Calculations on Na₁₇Al₅O₁₆ (sodium aluminum oxide) [Cm, monoclinic] with HSE yield a calculated min. direct gap of 4.21 eV and a calculated fundamental gap including spin–orbit effects of 4.12 eV. Calculations on CaLa₂Ir₉ intermetallic [R3̄m, rhombohedral] with r²SCAN yield a calcium 3d density of states at the Fermi energy per eV per calcium atom of 0.22, a lanthanum 5d density of states at the Fermi energy per eV per lanthanum atom of 0.21, a lanthanum 4f density of states at the Fermi energy per eV per lanthanum atom of 0.048 and an iridium 5d density of states at the Fermi energy per eV per iridium atom of 0.83. Calculations on RbCuH₂ (rubidium copper hydride) [Fddd, orthorhombic] with r²SCAN yield a calculated E_gap of 1.71 eV. With r²SCAN, we obtain for Li₂Eu₅O₈ (lithium europium oxide) [C2/m, monoclinic] a ΔH_f of -2.91 eV/atom. With r²SCAN, we obtain for Ca₂Ru₂Al intermetallic [Immm, orthorhombic] an intensity reflection coefficient at 450 nm of 49 %, an intensity reflection coefficient at 550 nm of 56 %, an intensity reflection coefficient at 633 nm of 57 % and an intensity reflection coefficient at 650 nm of 56 %. With r²SCAN, we obtain for RhCuZnGa [F-43m] a mean Bader atomic volume of rhodium of 17.3 Å³, a mean Bader atomic volume of copper of 11.9 Å³, a mean Bader atomic volume of zinc of 11.2 Å³ and a mean Bader atomic volume of gallium of 12.2 Å³. With r²SCAN, we obtain for Mg3Au4In [P4/mmm] a real dielectric function ε_1(633 nm) of -31 and an ε″(633 nm) of 18. Calculations on Sc2CoCuC [P4/mmm] with r²SCAN yield an elastic modulus c11 of 269 GPa, an elastic modulus c12 of 38.6 GPa, an elastic modulus c13 of 44.9 GPa, an elastic modulus c33 of 362 GPa, an elastic modulus c44 of 49.9 GPa and an elastic modulus c66 of 52.4 GPa. Calculations on Ba₃Ag₄Zn₂ intermetallic [C2/m, monoclinic] with r²SCAN yield an average Bader charge of Ba of 1.23 e, an average Bader charge of Ag of -0.75 e and an average Bader charge of Zn of -0.34 e. Calculations on Fe₂NiIr intermetallic [Cmmm, orthorhombic] with r²SCAN yield a DOS at E_F of 0.63 per eV per atom. Calculations on Y₂MgRuC (yttrium magnesium ruthenium carbide) [P4/mmm, tetragonal] with r²SCAN yield a DOS at E_F of 0.31 per eV per atom. Calculations on MnCoGe [Pnma] with r²SCAN yield a modulus of rigidity (G) of 64.5 GPa, an E-modulus of 170 GPa, a Poisson's coefficient ν of 0.31, a volumetric mass density of 7.96 g/cc, a modulus of hydrostatic compression of 146 GPa and a universal elastic anisotropy index of 0.30.